Simulation summary

Within DFT-r2SCAN, NiThSe3 (Pnma) is found to have a ρ_calc of 7.80 g/cm³, a signed distance to the hull of all other phases (positive above) of 21 meV/atom and a cohesive energy per atom of 4.98 eV per atom.
Within DFT-r2SCAN, Hf2CoOs (Fm-3m) is found to have a ρ_calc of 15.12 g/cm³, a signed distance to the hull of all other phases (positive above) of -12 meV/atom, a cohesive energy per atom of 7.00 eV per atom and a total density of states (TDOS) at EF of 0.31 per eV per atom.
Within DFT-PBE, La3Mg (P4/mmm) is found to have a ρ_calc of 5.36 g/cm³, a signed distance to the hull of all other phases (positive above) of 12 meV/atom, a cohesive energy per atom of 3.60 eV per atom and a total density of states (TDOS) at EF of 1.35 per eV per atom.
Within DFT-r2SCAN, HfNbGaC (R-3m) is found to have a ρ_calc of 9.63 g/cm³, a cohesive energy per atom of 6.48 eV per atom and a total density of states (TDOS) at EF of 0.401 per eV per atom.
Cr2ReSi6 (I4/mmm) was studied in DFT-r2SCAN, where its ρ_calc equals 6.99 g/cm³, its signed distance to the hull of all other phases (positive above) equals 64 meV/atom, its cohesive energy per atom equals 4.97 eV per atom and its total density of states (TDOS) at EF equals 0.34 per eV per atom.
pyrochlore aluminum trifluoride was studied in DFT-r2SCAN, where its ρ_calc equals 2.50 g/cm³, its signed distance to the hull of all other phases (positive above) equals 20 meV/atom and its cohesive energy per atom equals 5.41 eV per atom. When AlF3 (R-3c) is measured, the density is 3.07 g/cm³ (288 to 298 K) and the cohesive energy is 5.35 eV per atom (heats of formation).
Within r2SCAN+U, CoMnFeO4 (Pnma) is found to have a ρ_calc of 5.15 g/cm³ and a signed distance to the hull of all other phases (positive above) of 25 meV/atom.
Fe3Ni3Al2Si12 (Imm2) was studied in DFT-r2SCAN, where its ρ_calc equals 4.78 g/cm³, its signed distance to the hull of all other phases (positive above) equals 133 meV/atom, its cohesive energy per atom equals 4.77 eV per atom and its total density of states (TDOS) at EF equals 0.30 per eV per atom.
Within r2SCAN+rVV10, Co7O12 (R-3) is found to have a ρ_calc of 6.34 g/cm³, a signed distance to the hull of all other phases (positive above) of 41 meV/atom, a cohesive energy per atom of 4.89 eV per atom and a total density of states (TDOS) at EF of 0.05 per eV per atom.
Within DFT-r2SCAN, NbRh (P4/mmm) is found to have a ρ_calc of 10.40 g/cm³, a signed distance to the hull of all other phases (positive above) of -3 meV/atom, a cohesive energy per atom of 6.39 eV per atom and a total density of states (TDOS) at EF of 0.79 per eV per atom.
CaPt2Al (P63/mmc) was studied in DFT-r2SCAN, where its ρ_calc equals 9.84 g/cm³, its cohesive energy per atom equals 5.26 eV per atom and its total density of states (TDOS) at EF equals 0.34 per eV per atom.
TiSnTe (P4/nmm) was studied in DFT-r2SCAN, where its ρ_calc equals 7.24 g/cm³, its cohesive energy per atom equals 3.85 eV per atom and its total density of states (TDOS) at EF equals 0.36 per eV per atom.
Cs4Ag2O (I4/mmm) was studied in DFT-PBE, where its ρ_calc equals 3.71 g/cm³, its signed distance to the hull of all other phases (positive above) equals 64 meV/atom and its cohesive energy per atom equals 1.96 eV per atom.
Within DFT-r2SCAN, Y3Fe9Co2B4 (P6/mmm) is found to have a ρ_calc of 6.77 g/cm³, a signed distance to the hull of all other phases (positive above) of 66 meV/atom, a cohesive energy per atom of 5.13 eV per atom and a total density of states (TDOS) at EF of 0.24 per eV per atom.
Within DFT-r2SCAN, disodium oxide (P4/nmm) (spin polarization neglected) is found to have a ρ_calc of 2.52 g/cm³ and a cohesive energy per atom of 2.91 eV per atom. Measurements on Na2O (Fm-3m) find a density of 2.36 g/cm³ and a cohesive energy of 210.3 kcal/mol (experimental atomization energy per formula unit).
ZrCdAs2 (P-4m2) was studied in DFT-r2SCAN, where its ρ_calc equals 5.17 g/cm³ and its cohesive energy per atom equals 3.60 eV per atom.